| formula | symmetry | case | method | remark | result |
|---|---|---|---|---|---|
| Ba2MgAl2As4 | C2/m | (001) surface, ending in Ba over As | r2SCAN+rVV10 | The ionisation energy lies outside the usual range, so it may be wrong | vertical relaxation of surface barium (negative towards the centre of the slab) -0.45 Å |
| (110) triclinic Sn5O10P2 surface | P-1 | top layer O, then Sn | r²SCAN | - | vertical relaxation of surface oxygen (negative towards the centre of the slab) -0.91 Å |
| MnSn2 | I4/mcm | (100) surface, ending in Sn over Mn | r²SCAN | - | vertical relaxation of surface tin (negative towards the centre of the slab) -0.08 Å |
| (131) monoclinic Sr5BaO6 surface | C2/m | top layer Sr5BaO6, then Sr5BaO6 | r²SCAN | - | vertical relaxation of surface oxygen (negative towards the centre of the slab) -0.10 Å; vertical relaxation of surface strontium (negative towards the centre of the slab) -0.06 Å; vertical relaxation of surface barium (negative towards the centre of the slab) 0.16 Å |
| TlEuMo2O8 | P4/nnc | (201) surface, ending in O (out of Mo2O2) over O, half a plane of Mo2O2, O, O, TlEu, O, O, O, Mo2O (out of Mo2O2) and O | r²SCAN | - | vertical relaxation of surface oxygen (negative towards the centre of the slab) 0.13 Å |
| (100) tetragonal TiCu2Rb2S4 surface | P42/mcm | top layer a half-occupied layer of Cu, then Rb | r²SCAN | - | vertical relaxation of surface copper (negative towards the centre of the slab) -0.34 Å |
| (001) tetragonal Ga3CuAs2Te2 surface | P-4m2 | top layer a half-occupied layer of Cu, then Te | r2SCAN+rVV10 | - | vertical relaxation of surface copper (negative towards the centre of the slab) -1.21 Å |
| (011) triclinic C28H28Br2Cd2N4O10 surface | P-1 | top layer H, then H and H | r2SCAN+rVV10 | - | vertical relaxation of surface hydrogen (negative towards the centre of the slab) 0.66 Å |
| (100) monoclinic Mn3Ni2O8 surface | C2/m | top layer Ni, then 4 O | r2SCAN+U | - | vertical relaxation of surface nickel (negative towards the centre of the slab) -0.41 Å |
| (010) monoclinic NbGa4O8 surface | C2/m | top layer NbGa4O8, then NbGa4O8 | r²SCAN | - | vertical relaxation of surface niobium (negative towards the centre of the slab) -0.43 Å |
| TiCu3 | Pmmn | (010) surface, ending in half a plane of Cu over TiCu | r²SCAN | - | vertical relaxation of surface copper (negative towards the centre of the slab) -0.18 Å |
| (100) cubic RhHo surface | Pm-3m | top layer a half-occupied layer of Ho, then Rh | r²SCAN | - | vertical relaxation of surface holmium (negative towards the centre of the slab) -0.25 Å |
| CaNiIn4 | Cmcm | (010) surface, ending in half a plane of In over In | r²SCAN | - | vertical relaxation of surface indium (negative towards the centre of the slab) -0.19 Å |
| (100) tetragonal AlCo2U2 surface | P4/mbm | top layer a half-occupied layer of Al, then Co | r²SCAN | - | vertical relaxation of surface aluminum (negative towards the centre of the slab) -0.13 Å |
| (010) β-AlAu2 surface | - | top layer Au, then Al | r²SCAN | - | vertical relaxation of surface gold (negative towards the centre of the slab) -0.19 Å |
| (10-10) trigonal Bi2CaSr2 surface | P-3m1 | top layer a half-occupied layer of Ca, then SrBi | r2SCAN+rVV10 | - | vertical relaxation of surface calcium (negative towards the centre of the slab) -0.53 Å |
| (011) triclinic scandium thiophosphate surface | P-1 | top layer S, then S, P and Sc | r2SCAN+rVV10 | - | vertical relaxation of surface sulfur (negative towards the centre of the slab) -0.42 Å |
| SnP2O7 | P-1 | (1-10) surface, ending in O over O and PO | r²SCAN | - | vertical relaxation of surface oxygen (negative towards the centre of the slab) -0.75 Å |
| (010) monoclinic OsSr2NaO6 surface | P21/c | top layer O, then O | r²SCAN | - | vertical relaxation of surface oxygen (negative towards the centre of the slab) -0.32 Å |
| (100) monoclinic IrSbP surface | P21/c | top layer Sb, then Ir | r²SCAN | - | vertical relaxation of surface antimony (negative towards the centre of the slab) 0.03 Å |
| (100) alpha-triphosphorus pentanitride surface | C2/c | top layer N, then PN | r²SCAN | - | vertical relaxation of surface nitrogen (negative towards the centre of the slab) -0.23 Å |
| (40-3) monoclinic IrCr2V8 surface | C2/m | top layer IrCr2V8, then IrCr2V8 | r²SCAN | - | vertical relaxation of surface chromium (negative towards the centre of the slab) -0.17 Å; vertical relaxation of surface iridium (negative towards the centre of the slab) -0.14 Å |
| (111) Cu3Au-type Ni3Mn surface | - | top layer Ni3Mn, then Ni3Mn | r²SCAN | - | vertical relaxation of surface manganese (negative towards the centre of the slab) 0.07 Å; vertical relaxation of surface nickel (negative towards the centre of the slab) -0.06 Å |
| (01-11) trigonal Sn4Te5 surface | P-3m1 | top layer a half-occupied layer of Te, then Te and Sn | r2SCAN+rVV10 | - | vertical relaxation of surface tellurium (negative towards the centre of the slab) 0.03 Å |